Computed values

crystal; symmetry; functional; crystal density [g/cm^3]; cohesion energy [eV per atom]
RbSr3SbO6; No. 167; r²SCAN; 5.38; 4.78